1. Cu (Fm3̄m, no. 225), cleavage through a sheet of Ag on Cu sites in the (111) plane, Ag sheet density 18.09 nm⁻² (1 per primitive in-plane cell), no net charge, cleaved between atomic layers 2.06 Å apart, then relaxed with Ag on the surface: DFT (r2SCAN) Bader charge of Ag -0.03 e, shortest Ag-Ag distance 2.527 Å, height of Ag above the outermost host atom 2.38 Å
2. free-standing (111) slab of polar orthorhombic (Pca21) HfO₂ with 6 cation layers, polar axis c, with 1 × (OH⁻ added on the positive face and H⁺ added on the negative face), doped with 1 Si for Hf per 45 Å² cell, dopants in the middle layers: r2SCAN+rVV10 (remark: not checked against measurements) solution energy (taking up α-cristobalite and giving off monoclinic HfO2) 2.210 eV per Si
3. clean hexagonal La₂O₃(0001) surface, reaction LaCl3* + NH3(g) → LaCl3(NH3)* at a top La atom (originally bonded to 6 O), lateral cell area of 1.20 nm²: HSE06-D3(BJ)//r2SCAN+rVV10 (remark: not checked against measurements; a state may be metastable; the last uptake includes an O atom's return to its site) reaction energy of the ligand's uptake -0.44 eV
4. MoN (Pnma, no. 62), Cl at an interstitial site (Clᵢ), Cl at its most stable position, relative to Cl₂ gas: RPBE on rescaled r2SCAN geometries (remark: not checked against measurements; the defect's cell may have distorted, which slightly raises its energy; the small cell strains the interstitial, raising its energy) solution energy (without zero-point energy) 5.99 eV, solution energy (with zero-point energy from r2SCAN) 6.05 eV
5. substitutional N on an O site near the amorphous HfO₂/amorphous InGaZn₄O₇ interface, layer: amorphous InGaZn₄O₇, distance from interface 2: 6.5 Å, bonded atoms: 1 Ga + 1 In + 2 Zn: hybrid DFT (HSE06) (remark: one site in one model; this method missed its lab check) isotropic N-14 hyperfine coupling of the atom with the most spin (charge state +3) 24.0 MHz
6. zincblende GaP, pair made of S on the P site and O on the P site (S(P)–O(P)), charge +1, spin 1/2, about Cs symmetry, nucleus: P with 4 Ga at 2.36 to 2.37 Å, 9.81 Å from the atom with the most spin: hybrid DFT (HSE06) (remark: this charge is never the stable one; the isotropic part lacks core polarization) isotropic ³¹P hyperfine coupling a 6.44 MHz, axial ³¹P hyperfine coupling b (A∥ = a + 2b) 1.15 MHz
7. aqueous conversion of [Sn(NO3)(OH)(H2O)] (roughly pyramidal, with the ion at the apex, singlet, ligand bound by 2 O) to [Sn(NO3)(OH)(H2O)2] (seesaw, singlet, ligand bound by 1 O), balanced by liquid water; ligand, in any protonation state: nitrate: PBE0-D3(BJ)/SMD//B3LYP-D4 with no outer waters (remark: not checked against measurements) standard Gibbs energy change at 25 °C 5.0 kJ/mol
8. adsorbate-free W (110) facet, surface W atom (bonded to 10 W, and to Cl and Ti of the adsorbate; 0.1 Å above the adsorbate-free surface's top heavy atom; one of 2 alike) beside the adsorbed product of the step TiCl3* → TiCl2* + Cl* (earlier: TiCl4 dissociates at its bond to Cl), θ = 0.88 nm⁻²: PBEsol ΔSCF on r2SCAN+rVV10 geometries (remark: its lab check passed, but had no case like this; the product may have lower forms) core-level W 4f7/2 binding energy (from the Fermi level, calibrated to one measured line) 31.35 eV, core-level W 4f7/2 binding-energy shift (relative to the substrate's own line) -0.04 eV
9. bare TiN(100), C atom (bonded to H, 2 C and Mg; one of 6 alike) of intact adsorbed MgCp2, coverage 0.86 per nm²: RPBE ΔSCF on r2SCAN+rVV10 geometries (remark: its lab check passed, but had no case like this; partly dissociated, with a bond stretched by over 18%; the hole is probably overscreened in this small cell; a charge-transfer final state, so the main line may lie higher) core-level C 1s binding energy (from the Fermi level, calibrated to one measured line) 285.31 eV
10. amorphous indium gallium zinc oxide with an atomic ratio of In:Ga:Zn = 4:1:1, O atom (of a hydroxyl; neighbours Ga at 1.92 Å (which has 5 O), In at 2.08 Å (5 O); H at 0.980 Å; 0.98 Å from the defect) at interstitial H (charge +1; as a hydroxyl; nearest metals Zn at 2.3 Å, Ga at 2.5 Å, In at 2.6 Å, In at 3.4 Å and In at 3.4 Å): r2SCAN with half a core hole (remark: such values missed their lab check; a learned potential made the glass; includes a lasting rearrangement of the glass) shift of the onset of the O K-edge absorption (relative to the same atom without the defect) 2.23 eV, shift of the centroid of the O K-edge absorption (relative to the same atom without the defect) 1.61 eV
11. first transition state in the aqueous cleavage of the Si-Cl bond of Si(SiH3)3-Cl (a cluster model of silicon after a halogen's etch) by HF2⁻, 2 further explicit waters, etchant at 1 mol/L, associative path; at this point: Si-F forms: B3LYP-D4/C-PCM Si-Cl distance (bond to the leaving group) 2.270 Å, magnitude of the imaginary frequency 52 cm-1, Si-F distance (forming bond) 2.168 Å, angle between the forming bond and the bond to the leaving group 179 degrees
12. As_In near the HfO₂/In-terminated InAs(001) interface, 3.5 Å into the InAs from interface 2, the lower cation-terminated (001) face of InAs against HfO2, at a site bonded to 4 As: hybrid DFT (HSE06) (remark: one site in one model; one charge is only metastable; this method missed its lab check; includes rebonding) vertical level above valence band of InAs (charge +1 to +2) 0.00 eV, relaxation energy after the vertical transition (charge +1 to +2) 0.59 eV, mass-weighted displacement ΔQ between the charge states (+2/+1) 14.6 amu^½ Å
13. amorphous In-Ga-Zn oxide (In:Ga:Zn = 5:1:6), O atom (bonded to 2 In and 1 Zn; to 3 In and 1 Zn without the defect; 2.20 Å from the defect) at interstitial H (charge -1; as H on metal; nearest metals In at 1.8 Å, In at 1.9 Å, In at 2.8 Å, Ga at 3.1 Å and In at 3.5 Å): LAK on r2SCAN geometries (remark: such values missed their lab check; a learned potential made the glass; usually not the lowest form at this charge; includes a lasting rearrangement of the glass) quadrupole coupling C_Q of ¹⁷O 3.79 MHz
14. Cl–Si(100)(2×1) with one Si–Cl bond per dimer atom, C atom (in CH2; bonded to 2 H, and to 2 Si of the surface) of reacted CH2 (inserted into a surface Si-Si bond), θ = 0.85 nm⁻²: PBEsol ΔSCF on r2SCAN+rVV10 geometries (remark: other products may be lower) core-level C 1s binding energy (from the vacuum level of the adsorbate-free surface, calibrated to one measured line) 289.12 eV
15. Ag (Fm3̄m, no. 225), free-standing 1.19 nm thick (111) film, thickness: 5 atomic layers, adsorbate: O (ordered, top side only), coverage: 6.9 atoms/nm²: DFT (r2SCAN) (remark: magnetic here, unlike the bulk, perhaps spuriously) height of O above the film's highest atom 1.12 Å, shortest distance from adsorbed O to Ag 2.09 Å
16. a free-standing (010) film of 6 cation layers cut from polar orthorhombic (Pca21) Hf0.5Zr0.5O2, polar axis c, Hf and Zr in alternate planes, 2×1 cell, bare, doped with 1 Sr for Hf and 1 O vacancy per 53 Å² cell, dopants in the second cation layer: one-shot HSE06 on r2SCAN+rVV10 orbitals and geometries (remark: not checked against measurements; the k-mesh can miss a band edge) ionisation energy (face near the dopants) 8.12 eV, ionisation energy (far face) 8.88 eV, electron affinity (face near the dopants) 2.70 eV, electron affinity (far face) 3.46 eV, computed band gap (counting any surface states) 5.42 eV
17. amorphous InGaZnO4 with 6.9 OH per nm², band of the symmetric C-H stretch of CH2 bonded to C and N (2 modes per cell) at the reacting site before the step O-SiH2(NEt2)* + H2O → O-SiH2(OH)* + HNEt2 (earlier: SiH2(NEt2)2 binds at O-H and loses NEt2 as HNEt2), 1.2 nm² cell: DFT (PBEsol) (remark: not checked against measurements; one small patch, and a learned potential made the glass) infrared intensity (per cell, field normal to the surface) 41 km/mol
18. amorphous oxide of In and Zn in the atomic ratio 1:2, O atom (bonded to 1 In and 3 Zn at 1.99 to 2.19 Å), quenched structure 7, no defects: DFT (r2SCAN) (remark: such values missed their lab check; a learned potential made the glass) quadrupole coupling C_Q of ¹⁷O 1.50 MHz, field-gradient asymmetry η 0.67
19. single-layer α-In₂Se₃-structured AlInS₃ with atomic planes S/Al/S/In/S from the bottom up, polar form: fourfold metal down, structure: reversed, fourfold metal up, lattice of the polar form: DFT (LDA) (remark: not checked against measurements) computed band gap 1.64 eV
20. rock salt-type AlN:Li,Hf (12.5% Li, 25% Hf, relative to all cations), relaxed lattice parameters and positions (zero stress), one Al₃₀Hf₁₂Li₆N₄₈ SQS, no configurational averaging: DFT (r2SCAN) (remark: the same calculation in r2SCAN+rVV10 missed its lab check) energy relative to the wurtzite phase 110.1 meV per formula unit
21. anatase (TiO₂), Mn on the Ti site (Mn(Ti)), spin magnetic moments of 2 and 3 μB in charge states +1 and 0, respectively: DD-r2SCAN (remark: the same atoms are lower as another defect; the spin is unsure; may be a broken-symmetry spin state; such barriers missed their lab check, and real ones can be far lower) classical capture barrier from the configuration-coordinate curves (electron capture at charge +1) 0.66 eV
22. amorphous In-Ga-Zn oxide (In:Ga:Zn = 2:3:1), O atom (bonded to 2 Ga and 1 Zn; to 1 In, 2 Ga and 1 Zn without the defect; 2.82 Å from the defect) at interstitial H (charge -1; as H on metal; nearest metals Ga at 1.6 Å, In at 1.9 Å, Ga at 2.9 Å, In at 3.3 Å and Ga at 3.4 Å): HSE06 on r2SCAN geometries (remark: such values missed their lab check; a learned potential made the glass; usually not the lowest form at this charge; includes a lasting rearrangement of the glass) quadrupole coupling C_Q of ¹⁷O 4.27 MHz
23. MFM capacitor of wurtzite-structure Al₀.₆₇Sc₀.₃₃N (0001) on Mo(110) and under W(110), with the electrodes shorted, 8 cation planes thick, ordered alloy with zigzag chains of the rarer cation, bcc Mo and bcc W strained to fit the film, abrupt single-domain model, at the bottom electrode: TASK on r2SCAN+rVV10 geometries (remark: the same calculation in r2SCAN+rVV10 missed its lab check; includes any change in the interface's bonding) change in the electron barrier on polarization switching (pointing away from the electrode minus toward it) -0.34 eV
24. SiH₂OCH(CH₃)₂(a) → CH₃CH(CH₃)O(a) + SiH₂(a), Ti₅Si₃(0001), Si/Ti termination: harmonic transition-state theory on optB88-vdW//rev-vdW-DF2 (remark: the same calculation in rev-vdW-DF2 missed its lab check on barriers; the program warned about an electronic state; the barrier may be too low, as DFT didn't follow the whole path) log10 of the forward rate constant in s⁻¹ (200 °C) 8.2, log10 of the forward rate constant in s⁻¹ (300 °C) 9.1, log10 of the forward rate constant in s⁻¹ (400 °C) 9.7, log10 of the backward rate constant in s⁻¹ (300 °C, per site at unit coverages) 1.3